Computed values

When Rb$_2$SnBr$_2$Cl$_4$ (space group I4/mmm) is calculated with r2SCAN+rVV10, the band center ε_4p − E$_{VBM}$ of occupied Br states is -1.11 eV, the Cl 3p orbital occupancy per atom is 5.5 and the band center ε_3p − E$_{VBM}$ of occupied Cl states is -1.63 eV.
We ran r2SCAN+rVV10 on Rb3PaS8 (space group I-42m) and found that its band center ε_3p − E$_{VBM}$ of occupied S states is -2.78 eV.
We ran r2SCAN+rVV10 on HgInGaCl4 (space group C2/m) and found that its band center ε_4s − E$_{VBM}$ of occupied Ga states is -9.32 eV, its Ga 4p orbital occupancy per atom is 1.5, its Cl 3p orbital occupancy per atom is 5.4 and its band center ε_3p − E$_{VBM}$ of occupied Cl states is -3.05 eV.
When LiAgSb2Se4 (space group P2/m) is calculated with r²SCAN, the band center ε_4p − E$_{VBM}$ of occupied Se states is -3.33 eV.
When K3Bi3TiS8 (space group R-3m) is calculated with r2SCAN+rVV10, the band center ε_3d − E$_{VBM}$ of occupied Ti states is -2.41 eV, the S 3p orbital occupancy per atom is 4.8 and the band center ε_3p − E$_{VBM}$ of occupied S states is -2.09 eV.
We ran r2SCAN+rVV10 on LaCuMgTe$_3$ (space group P2$_1$/m) and found that its band center ε_5s − E$_{VBM}$ of occupied Te states is -11.02 eV, its Te 5p orbital occupancy per atom is 4.8 and its band center ε_5p − E$_{VBM}$ of occupied Te states is -2.59 eV.
We ran r2SCAN+rVV10 on Cs$_4$InBr$_5$ (space group I4) and found that its band center ε_4p − E$_{VBM}$ of occupied Br states is -1.73 eV.
When Fr$_2$RbSbBr$_6$ (space group Fm$\bar{3}$m) is calculated with r2SCAN+rVV10, the band center ε_4p − E$_{VBM}$ of occupied Br states is -1.85 eV.
We ran r2SCAN+rVV10 on TlZnAsSe$_3$ (space group P2$_1$/m) and found that its band center ε_4s − E$_{VBM}$ of occupied As states is -9.97 eV, its As 4p orbital occupancy per atom is 2.7, its Se 4p orbital occupancy per atom is 4.6 and its band center ε_4p − E$_{VBM}$ of occupied Se states is -2.41 eV.
We ran r2SCAN+rVV10 on SrLaAuTe$_2$S (space group Cmcm) and found that its band center ε_5s − E$_{VBM}$ of occupied Te states is -10.68 eV, its Te 5p orbital occupancy per atom is 4.8, its band center ε_5p − E$_{VBM}$ of occupied Te states is -2.11 eV, its S 3p orbital occupancy per atom is 4.9 and its band center ε_3p − E$_{VBM}$ of occupied S states is -3.24 eV.
When Rb$_3$SbS$_3$ (space group P2$_1$3) is calculated with r2SCAN+rVV10, the band center ε_3p − E$_{VBM}$ of occupied S states is -1.22 eV.
When Cs2Pb2Te2Se (space group C2/m) is calculated with r2SCAN+rVV10, the band center ε_5s − E$_{VBM}$ of occupied Te states is -10.78 eV, the Te 5p orbital occupancy per atom is 4.6, the band center ε_5p − E$_{VBM}$ of occupied Te states is -2.13 eV, the Se 4p orbital occupancy per atom is 4.9 and the band center ε_4p − E$_{VBM}$ of occupied Se states is -2.12 eV.
We ran r2SCAN+rVV10 on Cs$_2$Pb$_2$S$_3$ (space group P2$_1$/c) and found that its band center ε_3p − E$_{VBM}$ of occupied S states is -1.79 eV.
We ran r2SCAN+rVV10 on AgBiSe$_2$ (space group Fdd2) and found that its band center ε_4p − E$_{VBM}$ of occupied Se states is -2.96 eV.
We ran r2SCAN+rVV10 on Na$_2$SrNpTe$_4$ (space group P2/m) and found that its band center ε_5p − E$_{VBM}$ of occupied Te states is -1.54 eV.
We ran r2SCAN+rVV10 on CsLaZn$_2$Cl$_8$ (space group R$\bar{3}$) and found that its band center ε_3d − E$_{VBM}$ of occupied Zn states is -5.21 eV, its Cl 3p orbital occupancy per atom is 5.6 and its band center ε_3p − E$_{VBM}$ of occupied Cl states is -1.70 eV.
When Cs$_3$In$_2$Br$_9$ (space group P6$_3$/mmc) is calculated with r2SCAN+rVV10, the band center ε_4p − E$_{VBM}$ of occupied Br states is -1.21 eV.
We ran r2SCAN+rVV10 on YAgTe$_2$ (space group C2) and found that its band center ε_5p − E$_{VBM}$ of occupied Te states is -2.59 eV.
We ran r2SCAN+U+rVV10 on CeMnBr$_6$ (space group P$\bar{3}$1m) and found that its band center ε_4p − E$_{VBM}$ of occupied Br states is -1.68 eV.
We ran r2SCAN+rVV10 on CsLiLa2Se4 (space group Cmcm) and found that its band center ε_4p − E$_{VBM}$ of occupied Se states is -1.24 eV.
When NaCeCdCl$_6$ (space group P$\bar{3}$1c) is calculated with r2SCAN+U, the band center ε_3p − E$_{VBM}$ of occupied Cl states is -2.92 eV.
We ran r2SCAN+rVV10 on Cs2PbNb6Cl18 (space group R-3) and found that its band center ε_4d − E$_{VBM}$ of occupied Nb states is -3.10 eV, its Cl 3p orbital occupancy per atom is 5.4 and its band center ε_3p − E$_{VBM}$ of occupied Cl states is -4.28 eV.
We ran r²SCAN on KLi2SbS4 (space group I-42m) and found that its band center ε_3p − E$_{VBM}$ of occupied S states is -1.40 eV.
When PbFe$_2$Cl$_8$ (space group C2/m) is calculated with r2SCAN+U+rVV10, the band center ε_3p − E$_{VBM}$ of occupied Cl states is -1.57 eV.